Relaxed structures from a DFT study of these cases:
- a Si dangling bond (backed by two Si and one O) with added Br near the interface of HfO2 on Si(001)
- a Si dangling bond (backed by two Si and one O) near the interface of HfO2 on Si(001)

They can include metastable forms and reference structures, such as a clean host or a free molecule. Learned potentials proposed many of the starting structures, and made any amorphous part.

A periodic cell (BrH3Hf39O90Si104), relaxed in r2SCAN:
237
Lattice="10.8885 0 0 0 10.8885 0 -0.3885 -0.5417 31.6355" pbc="T T T"
O 1.302 9.337 0.152
O 1.173 4.139 0.267
Si 7.625 8.374 0.375
Si 0.142 10.477 0.393
Si 5.344 10.702 0.413
Si 2.391 3.069 0.531
Si 10.855 5.186 0.645
Si 7.426 3.175 0.721
Si 5.811 4.971 0.716
Si 2.372 8.211 0.673
Si 1.219 1.31 1.663
Si 9.306 9.474 1.68
Si 6.515 1.331 1.823
Si 9.284 4.021 1.908
Si 3.954 4.104 1.915
Si 6.677 6.791 1.885
Si 3.907 9.495 1.86
Si 1.123 6.742 1.96
Si 7.989 -0.026 3.091
Si 10.705 2.596 3.125
Si 2.53 0.009 3.157
Si 5.259 8.119 3.21
Si 10.605 8.146 3.183
Si 5.194 2.651 3.261
Si 2.565 5.436 3.26
Si 8.03 5.464 3.278
Si 9.329 1.297 4.517
Si 1.165 4.01 4.512
Si 6.601 4.057 4.548
Si 1.132 9.518 4.497
Si 6.641 9.512 4.508
Si 3.85 1.311 4.607
Si 3.888 6.801 4.604
Si 9.359 6.799 4.636
Si 5.263 -0.047 5.897
Si 10.671 -0.044 5.899
Si 2.498 2.688 5.931
Si 7.973 2.68 5.875
Si 5.242 5.408 5.928
Si 10.731 5.393 5.908
Si 2.49 8.164 5.895
Si 7.96 8.162 5.924
Si 9.329 4.043 7.234
Si 3.877 9.496 7.246
Si 1.13 1.325 7.263
Si 6.612 1.327 7.262
Si 3.872 4.05 7.288
Si 1.175 6.772 7.281
Si 6.602 6.788 7.263
Si 9.323 9.5 7.291
Si 2.515 -0.032 8.591
Si 7.958 -0.029 8.646
Si 5.245 2.682 8.63
Si 10.665 2.693 8.61
Si 7.979 5.418 8.583
Si 5.217 8.127 8.611
Si 10.682 8.126 8.637
Si 2.525 5.417 8.658
Si 6.622 4.079 9.95
Si 3.849 1.317 9.971
Si 9.328 1.344 9.99
Si 1.123 4.046 9.983
Si 9.321 6.747 9.986
Si 3.898 6.776 10.012
Si 1.18 9.498 9.969
Si 6.564 9.484 9.978
Si 5.187 -0.049 11.337
Si 10.72 -0.015 11.32
Si 2.474 2.672 11.324
Si 7.984 2.748 11.318
Si 5.266 5.396 11.349
Si 2.525 8.144 11.349
Si 7.907 8.08 11.309
Si 10.685 5.41 11.375
Si 9.316 9.465 12.549
Si 6.538 1.416 12.576
Si 3.838 4.038 12.643
Si 1.196 6.769 12.711
Si 1.157 1.334 12.762
Si 9.329 4.064 12.765
Si 6.599 6.733 12.767
Si 3.851 9.482 12.763
Si 7.943 0.016 13.753
Si 5.148 2.678 14.008
Si 10.637 8.132 13.954
Si -0.149 2.747 14.145
Si 2.598 5.408 14.078
Si 5.199 8.082 14.112
Si 2.504 -0.028 14.155
Si 7.966 5.382 14.173
Si 6.665 9.581 15.138
Si 9.238 1.277 15.216
Si 6.433 4.034 15.424
Si 9.45 6.744 15.445
Si 1.081 9.433 15.394
Si 3.923 1.3 15.526
Si 1.275 4.106 15.537
Si 3.902 6.723 15.601
Si 8.107 8.351 16.435
Si 7.534 2.273 16.455
Si 10.312 -0.273 16.563
Si 1.996 7.665 16.624
Si 5.525 -0.013 16.72
Si 0.37 5.912 16.771
Si 2.888 2.952 16.876
Si 5.106 5.201 17.082
O 9.167 9.502 17.2
O 6.625 1.147 17.251
O 6.97 7.676 17.335
O 4.009 4.007 17.548
Br 8.595 3.786 17.76
O 10.586 0.448 18.018
H 2.221 8.122 18.014
O 5 9.924 17.959
O 2.341 2.283 18.26
O 0.154 5.558 18.334
O 5.71 5.758 18.496
Hf 5.978 7.997 19.048
Hf 9.24 10.247 19.321
O 7.725 9.001 19.419
Hf 1.018 1.397 19.486
O 3.915 7.894 19.58
O 1.687 10.294 19.551
Hf 3.694 10.01 19.714
O 8.121 0.934 19.885
O -0.242 2.859 19.876
O 8.638 6.164 19.874
O 4.379 1.063 19.95
Hf 10.183 4.875 20.009
O 6.028 3.013 20.064
Hf 3.996 3.168 20.243
O 10.128 8.755 20.314
O 2.518 4.545 20.503
Hf 6.886 4.937 20.453
O 5.502 9.707 20.628
O 6.549 7.1 20.721
O 10.507 0.379 20.796
Hf 6.296 0.865 20.801
O 8.586 3.827 20.826
O 2.131 1.956 21.087
O 4.855 5.058 21.054
Hf 3.358 6.611 21.14
Hf 8.409 7.844 21.165
Hf 9.247 2.023 21.434
Hf 0.879 9.586 21.49
O 0.401 5.291 21.586
O 1.548 7.656 21.591
O 2.975 10.071 21.644
O 7.621 9.953 21.898
O 7.332 1.934 22.21
O 4.081 2.887 22.268
Hf 1.704 3.807 22.311
O 4.457 7.659 22.325
O 9.176 6.373 22.436
O 6.922 4.973 22.507
O -0.174 2.832 22.603
O 5.263 0.465 22.662
Hf 3.224 0.868 22.758
Hf 5.709 9.121 22.772
O 3.069 5.444 22.947
O 10.211 8.758 22.866
Hf 0.196 6.783 23.023
Hf 5.052 4.547 23.236
O 7.436 7.983 23.226
O 1.108 -0.235 23.276
O 9.267 0.781 23.411
O 2.084 2.262 23.713
Hf 8.64 9.775 23.719
Hf 7.87 6.029 24.024
Hf 0.249 1.486 24.117
Hf 6.793 1.5 24.113
O 0.9 5.054 24.086
O 6.026 3.271 24.422
O 1.67 7.741 24.359
O 3.33 -0.255 24.503
O 5.757 6.008 24.529
O 6.695 10.365 24.462
O 4.987 8.598 24.762
O 9.968 6.672 24.855
Hf 2.648 6.003 24.968
O 3.694 4.254 25.109
O 8.575 4.442 25.225
Hf 1.686 9.587 25.281
O 5.136 1.352 25.592
O 0.284 2.875 25.564
O 8.897 9.637 25.709
O 0.764 0.411 25.823
O 8.019 1.529 25.771
Hf 10.547 4.82 25.784
O 7.679 7.078 25.836
Hf 4.809 10.287 25.906
Hf 5.701 7.268 26.107
Hf 4.401 3.006 26.426
O 3.689 6.851 26.504
O 1.44 5.68 26.569
Hf 9.438 7.79 26.579
O 0.377 8.721 26.746
Hf 7.821 3.304 26.849
O 3.078 9.501 26.799
O 5.96 4.199 26.91
O 6.252 9.209 27.062
Hf 8.035 -0.125 27.316
Hf 0.503 1.842 27.38
O 2.532 2.71 27.36
O 9.795 3.398 27.369
O 9.915 6.01 27.521
O 4.519 0.339 27.943
O 9.841 0.513 27.873
O 7.114 1.709 28.019
Hf 2.369 6.694 28.138
O 6.15 6.741 28.114
O 8.921 8.916 28.22
O 1.456 0.239 28.571
O 3.703 5.303 28.684
Hf -0.047 9.736 28.699
O 4.758 2.963 28.782
O 7.848 4.334 28.751
Hf 3.144 9.951 28.822
Hf 5.885 4.902 28.89
Hf 10.114 4.646 29.027
O 1.66 8.486 29.02
O 0.554 2.998 29.103
O 6.955 -0.436 29.202
Hf 2.53 3.642 29.167
O 1.227 5.391 29.2
O 4.383 8.432 29.23
Hf 6.368 8.489 29.18
Hf 5.662 1.177 29.284
O 7.486 7.352 30.487
O 10.202 10.258 30.515
O 4.417 -0.042 30.631
O 2.783 2.434 30.744
O 5.357 4.876 30.8
H 7.249 2.3 30.875
O 9.767 5.137 30.916
H 2.638 6.99 31.156
O 6.074 9.011 31.569

A periodic cell (BrH3Hf39O90Si104), relaxed in HSE06:
237
Lattice="10.8885 0 0 0 10.8885 0 -0.3885 -0.5417 31.6355" pbc="T T T"
O 1.309 9.344 0.186
O 1.168 4.131 0.304
Si 7.627 8.386 0.4
Si 0.15 10.483 0.407
Si 5.353 10.71 0.436
Si 2.392 3.072 0.556
Si 5.818 4.971 0.74
Si 10.858 5.186 0.661
Si 2.374 8.219 0.708
Si 7.427 3.18 0.766
Si 1.22 1.314 1.685
Si 9.312 9.483 1.697
Si 6.516 1.334 1.855
Si 9.288 4.031 1.933
Si 3.957 4.107 1.935
Si 6.678 6.798 1.903
Si 3.912 9.506 1.884
Si 1.121 6.743 1.98
Si 7.994 -0.022 3.111
Si 10.707 2.601 3.143
Si 2.531 0.016 3.176
Si 5.26 8.124 3.228
Si 10.603 8.15 3.199
Si 5.192 2.655 3.281
Si 2.567 5.439 3.276
Si 8.03 5.472 3.295
Si 9.331 1.303 4.532
Si 1.167 4.013 4.525
Si 1.132 9.521 4.508
Si 6.643 9.515 4.522
Si 3.848 1.316 4.625
Si 6.601 4.062 4.559
Si 3.888 6.806 4.618
Si 9.358 6.806 4.652
Si 5.264 -0.045 5.906
Si 10.672 -0.041 5.908
Si 2.496 2.692 5.944
Si 7.972 2.685 5.883
Si 5.242 5.411 5.936
Si 10.731 5.396 5.916
Si 2.488 8.167 5.903
Si 7.959 8.166 5.936
Si 9.328 4.046 7.238
Si 1.129 1.327 7.27
Si 6.611 1.33 7.267
Si 3.871 4.054 7.295
Si 1.174 6.774 7.287
Si 6.6 6.791 7.27
Si 3.877 9.498 7.25
Si 9.323 9.504 7.299
Si 2.514 -0.031 8.592
Si 7.956 -0.026 8.649
Si 5.243 2.683 8.632
Si 10.662 2.694 8.611
Si 7.978 5.42 8.584
Si 5.215 8.129 8.612
Si 10.681 8.127 8.639
Si 2.523 5.418 8.66
Si 6.621 4.08 9.947
Si 3.848 1.317 9.968
Si 9.326 1.346 9.989
Si 1.12 4.046 9.98
Si 9.319 6.748 9.984
Si 3.896 6.777 10.011
Si 1.178 9.499 9.966
Si 6.561 9.487 9.976
Si 5.185 -0.048 11.333
Si 10.716 -0.015 11.314
Si 2.47 2.669 11.315
Si 7.981 2.749 11.311
Si 5.264 5.396 11.342
Si 2.522 8.145 11.342
Si 7.903 8.081 11.302
Si 10.681 5.409 11.368
Si 9.31 9.466 12.54
Si 6.537 1.418 12.568
Si 3.833 4.036 12.627
Si 1.191 6.769 12.698
Si 1.155 1.331 12.752
Si 9.326 4.063 12.756
Si 6.596 6.734 12.757
Si 3.848 9.482 12.754
Si 7.939 0.017 13.744
Si 10.631 8.129 13.939
Si 5.144 2.68 13.991
Si 2.499 -0.032 14.143
Si -0.153 2.744 14.129
Si 2.591 5.405 14.054
Si 5.194 8.081 14.097
Si 7.961 5.382 14.158
Si 6.659 9.58 15.126
Si 9.24 1.274 15.207
Si 6.428 4.037 15.406
Si 9.444 6.743 15.428
Si 1.074 9.425 15.376
Si 3.922 1.299 15.503
Si 1.271 4.102 15.51
Si 3.893 6.713 15.571
Si 7.529 2.274 16.43
Si 8.104 8.353 16.419
Si 10.308 -0.283 16.553
Si 1.986 7.647 16.594
Si 5.52 -0.01 16.704
Si 0.358 5.898 16.746
Si 2.882 2.947 16.848
Si 5.091 5.199 17.059
O 6.623 1.15 17.221
O 9.163 9.498 17.188
O 6.97 7.69 17.327
O 3.997 4.003 17.509
Br 8.566 3.794 17.74
O 10.59 0.425 18.011
H 2.226 8.095 17.984
O 4.996 9.942 17.951
O 2.321 2.267 18.215
O 0.137 5.54 18.305
O 5.685 5.767 18.468
Hf 5.983 7.986 19.043
Hf 9.245 10.234 19.316
O 7.737 8.98 19.425
Hf 1.028 1.39 19.471
O 1.7 10.295 19.548
O 3.921 7.902 19.578
Hf 3.707 10.013 19.716
O 8.126 0.912 19.896
O -0.242 2.843 19.865
O 8.647 6.145 19.888
O 4.388 1.066 19.969
Hf 10.19 4.857 19.993
O 6.036 3.006 20.089
Hf 4.01 3.17 20.271
O 10.129 8.753 20.321
O 2.534 4.552 20.513
Hf 6.899 4.924 20.476
O 5.513 9.708 20.627
O 6.558 7.081 20.708
O 10.519 0.371 20.782
Hf 6.303 0.857 20.815
O 8.598 3.812 20.822
O 2.144 1.968 21.071
O 4.867 5.052 21.068
Hf 3.369 6.612 21.143
Hf 8.41 7.833 21.164
Hf 9.258 2.009 21.43
Hf 0.884 9.582 21.487
O 0.4 5.282 21.578
O 1.554 7.651 21.593
O 2.975 10.071 21.639
O 7.621 9.937 21.908
O 7.35 1.913 22.227
O 4.082 2.888 22.282
Hf 1.705 3.808 22.31
O 4.468 7.659 22.324
O 9.181 6.374 22.446
O 6.932 4.957 22.523
O -0.165 2.82 22.597
O 5.265 0.46 22.669
Hf 3.222 0.86 22.757
Hf 5.717 9.118 22.781
O 3.077 5.449 22.949
O 10.224 8.755 22.87
Hf 0.2 6.779 23.021
Hf 5.053 4.551 23.247
O 7.443 7.974 23.227
O 1.126 -0.234 23.272
O 9.295 0.761 23.408
O 2.086 2.258 23.702
Hf 8.646 9.766 23.719
Hf 7.881 6.023 24.036
Hf 0.259 1.482 24.114
Hf 6.782 1.493 24.126
O 0.908 5.055 24.086
O 5.997 3.256 24.439
O 1.67 7.739 24.362
O 3.343 -0.266 24.503
O 5.778 6 24.539
O 6.705 10.359 24.458
O 5.005 8.588 24.772
O 9.974 6.659 24.86
Hf 2.647 6.006 24.969
O 3.701 4.265 25.106
O 8.584 4.433 25.241
Hf 1.696 9.586 25.28
O 5.142 1.335 25.613
O 0.291 2.867 25.566
O 8.9 9.623 25.71
O 0.78 0.411 25.817
O 8.015 1.522 25.775
Hf 10.556 4.812 25.789
O 7.693 7.071 25.844
Hf 4.816 10.272 25.914
Hf 5.717 7.257 26.12
Hf 4.418 3.01 26.411
O 3.697 6.843 26.506
O 1.45 5.678 26.571
Hf 9.454 7.783 26.58
O 0.382 8.727 26.745
O 3.086 9.499 26.8
Hf 7.841 3.291 26.87
O 5.978 4.178 26.927
O 6.257 9.189 27.069
Hf 8.056 -0.137 27.323
Hf 0.525 1.834 27.379
O 2.556 2.702 27.361
O 9.818 3.396 27.376
O 9.933 6.002 27.526
O 9.863 0.504 27.872
O 4.541 0.311 27.958
O 7.144 1.692 28.037
Hf 2.386 6.676 28.141
O 6.158 6.726 28.13
O 8.945 8.913 28.219
O 1.472 0.227 28.572
O 3.721 5.283 28.687
Hf -0.032 9.731 28.703
O 4.776 2.942 28.797
O 7.863 4.32 28.758
Hf 3.155 9.938 28.82
Hf 5.895 4.88 28.906
Hf 10.139 4.638 29.034
O 1.674 8.471 29.011
O 0.577 2.991 29.098
O 6.971 -0.455 29.201
Hf 2.55 3.625 29.174
O 1.252 5.373 29.203
O 4.392 8.428 29.243
Hf 6.373 8.478 29.188
Hf 5.683 1.157 29.288
O 7.484 7.366 30.514
O 10.227 10.252 30.525
O 4.443 -0.038 30.65
O 2.779 2.441 30.77
O 5.375 4.852 30.819
H 7.254 2.302 30.922
O 9.789 5.124 30.922
H 2.639 6.999 31.193
O 6.08 9.02 31.604
